Simulation summary

TaBr₅ + CH₃CH(CH₃)OH → Ta(CH₃CH(CH₃)O)Br₄ + HBr (protonolysis, gas phase) by PW6B95-D3(BJ)//ωB97X-D3(BJ) (remark: the same calculation in ωB97M-V missed its lab check on activation energies) → ΔH‡ (298 K, singlet path, vs. separated reactants) -14.5 kJ/mol
reaction Rh(EtCp)(cod)* → Rh(cyclo[CH2CH2CHCHCH2CHCHCH])(EtCp)* + H* on Rh(111) precovered with 7.6 O per nm², 1.57 nm² cell, cod: 1,5-cyclooctadiene by rev-vdW-DF2 (remark: this method missed its lab check on clean surfaces' barriers; the layer has a lower arrangement that the search missed; the layer rearranges into a higher form than its reference, and a lower one may exist; the search may have missed a lower arrangement of the layer; it binds differently on the clean surface) → transition-state energy relative to that on the clean surface, both referenced to the gas phase 0.46 eV
4H-silicon carbide (P6₃mc, No. 186), aluminum interstitial, 4H polytype, charge +1, no free-carrier scattering, averaged over directions by r2SCAN + T-matrix and Boltzmann transport (remark: this method missed its lab check on dopants that give free carriers; the defect's scattering is probably a little low; rough, as it's largely extrapolated to long waves) → phonon thermal conductivity at 300 K and a defect density of 1 × 10²¹ cm⁻³ 89.3 W/m-K
dissociation of adsorbed SiH₄ into adsorbed SiH₃ and H on Cl-precovered Ru(0001) (6.9 Cl atoms per nm²), 1.02 nm² cell by r2SCAN+rVV10//rev-vdW-DF2 (remark: the same calculation in rev-vdW-DF2 missed its lab check on clean surfaces' barriers) → reverse activation energy relative to the separately adsorbed products 0.52 eV
bare (110) surface of GaP, etch step *GaF2 + F2(g) → *GaF2-F + F (on 1 P), where F is shared with Ga (F2 splitting its F-F bond; once the site has reacted with 2 F2), 1.25 nm² cell by r2SCAN+rVV10 (remark: not checked against measurements; a barrierless path may exist; a higher saddle may lie on the way; a lower path may exist; a surface atom is also pulled from its site; the molecule first splits at other atoms; the saddle covers only a later part of the step; the saddle covers only part of the step) → energy barrier for the reverse reaction 0.09 eV
(101) face of alpha-cristobalite SiO₂ carrying 4.9 hydroxyls per square nanometre as single silanols, O atom (in C12H21O5Ti; bonded to 2 O) of the adsorbed product of the step O-Ti(C5Me5)(OMe)2* + O3 → O-Ti(OMe)2(C5Me5O3)* (earlier: Ti(C5Me5)(OMe)3 binds at O-H and loses OMe as MeOH), coverage 0.61 per nm² by r2SCAN on r2SCAN+rVV10 geometries (remark: the product may have lower forms; less sure, as electrons probably drifted into a level that the hole pulls down) → Bader charge of O with the core hole (hole charge included) 0.03 e, core-hole-induced increase in the adsorbate's Bader electron count (overestimates CT) 0.09
Rh(CH₂CHCH₂)(CO)₂ on Al/Rh-terminated RhAl(110) with 15.8 preadsorbed Al atoms/nm², 1.01 nm² cell by rev-vdW-DF2 (remark: the surface itself rearranges) → minimum bond length from adsorbed-species rhodium to surface aluminum 2.49 Å, minimum bond length from adsorbed-species carbon to surface aluminum 2.02 Å, minimum bond length from adsorbed-species oxygen to surface aluminum 1.81 Å, longest Rh-C bond length in the adsorbate 2.40 Å, max. C-C bond length (adsorbate) 1.46 Å, longest C-O bond length in the adsorbate 1.39 Å
diffusion of the pair of substitutional Si and a vacancy on Al sites along the coincidence interface of Al3Sc(111) with Ti-terminated TiN(111), matched at 1:4 surface cells, rotated by 0°, TiN strained by -3.4% and -3.4% by RPBE (remark: the same calculation in r2SCAN missed its lab check; an idealized interface) → segregation energy referenced to the identical defect in bulk Al₃Sc (negative values favor segregation) -0.24 eV